Simulation summary

Calculations on palladium at the gallium position in wurtzite gallium nitride (P63mc) (net spin 3 μB at charge 0 and 2 μB at charge -1) with DFT-r2SCAN (remark: such values missed their lab check) yield an emission bandwidth at 0 K for hole capture by a center of charge -1 of 0.35 eV.

With DD-r2SCAN, we obtain for an interstitial cadmium atom in diamond cubic silicon (Fd-3m) (net spin 1 μB at charge +1 and 0 μB at charge 0, in a metastable form at charge 0) (remark: one charge is never the lowest (negative U); such values missed their lab check) a 0 K emission peak width (FWHM) for capture of a CBM electron by the +1 charge state of 0.04 eV and an emission bandwidth at 0 K for hole capture by a center of charge 0 of 0.04 eV.

With DFT-HSE06, we obtain for an interstitial iron atom in 4H-silicon carbide (net spin 3 μB at charge +1 and 2 μB at charge 0, in a metastable form at charge +1) (remark: such values missed their lab check) a 0 K emission peak width (FWHM) for capture of a CBM electron by the +1 charge state of 0.38 eV and an emission bandwidth at 0 K for hole capture by a center of charge 0 of 0.39 eV.

Calculations on technetium at the hafnium position in baddeleyite-type hafnia (net spin 0 μB at charge -3 and 1 μB at charge -4, in a metastable form at charge -3) with DFT-HSE06 (remark: one charge is never the lowest (negative U); a lower electronic state was found; such values missed their lab check) yield a 0 K emission peak width (FWHM) for capture of a CBM electron by the -3 charge state of 0.49 eV.

Calculations on osmium at the zirconium position in monoclinic zirconium dioxide (net spin 3 μB at charge +1 and 2 μB at charge 0) with DFT-r2SCAN (remark: such values missed their lab check) yield a 0 K emission peak width (FWHM) for capture of a CBM electron by the +1 charge state of 0.50 eV.

Calculations on magnesium at the silicon position next to a nitrogen monovacancy in beta-silicon nitride (on the N site with 3 Si neighbours at a mean 1.74 Å, net spin 1 μB at charge -2 and 0 μB at charge -3) with HISS (remark: the pair isn't bound at some charges; such values missed their lab check) yield an emission bandwidth at 0 K for hole capture by a center of charge -3 of 0.58 eV.

With DFT-r2SCAN, we obtain for iron at the aluminum position in sapphire (aluminum oxide) (net spin 4 μB at charge +1 and 5 μB at charge 0, in a metastable form at charge +1) (remark: such values missed their lab check) a 0 K emission peak width (FWHM) for capture of a CBM electron by the +1 charge state of 0.75 eV.

With HISS, we obtain for an arsenic antisite on the indium site in CuAu-type GaInAs2 (net spin 0 μB at charge +2 and 1 μB at charge +1) (remark: such values missed their lab check) an emission bandwidth at 0 K for hole capture by a center of charge +1 of 0.14 eV.

Calculations on gallium at the silicon position next to a silicon monovacancy in zinc-blende SiGe (F-43m) (an ordered alloy, net spin 0 μB at charge -1 and 1 μB at charge -2) with DD-r2SCAN (remark: the same atoms are lower as another defect; the spin is unsure; the pair isn't bound at some charges; such values missed their lab check) yield a 0 K emission peak width (FWHM) for capture of a CBM electron by the -1 charge state of 0.09 eV and an emission bandwidth at 0 K for hole capture by a center of charge -2 of 0.07 eV.

Calculations on an aluminum monovacancy in w-aluminum nitride (net spin 3 μB at charge 0 and 2 μB at charge -1) with DD-r2SCAN (remark: such values missed their lab check) yield a 0 K emission peak width (FWHM) for capture of a CBM electron by the 0 charge state of 0.41 eV and an emission bandwidth at 0 K for hole capture by a center of charge -1 of 0.49 eV.

Calculations on interstitial N in β-Ga2O3 (C2/m) (net spin 2 μB at charge +1 and 1 μB at charge 0, in a metastable form at charge +1) with DD-r2SCAN (remark: such values missed their lab check) yield a 0 K emission peak width (FWHM) for capture of a CBM electron by the +1 charge state of 0.64 eV.

With DFT-HSE06, we obtain for mercury at the silicon position in low quartz (silica) (net spin 1 μB at charge -1 and 0 μB at charge -2, in a metastable form at charge -2) (remark: such values missed their lab check) a 0 K emission peak width (FWHM) for capture of a CBM electron by the -1 charge state of 0.55 eV and an emission bandwidth at 0 K for hole capture by a center of charge -2 of 0.56 eV.